Calculated properties

formula & symmetry & functional & energy relative to the C2 order with 50% unlike pairs [meV/atom] \\
\hline
triclinic Hg2Ge2PAs3 & P1 & DFT (PBEsol) & 1.445 \\